First-principles data

When orthorhombic calcium orthostannate (Pbam) is calculated with HSE, the calculated minimum direct band gap is 4.57 eV. As measured, it has a band gap of 5.05 eV.
We ran HSE on wolframite-type indium niobate and found that its calculated minimum direct band gap is 4.94 eV.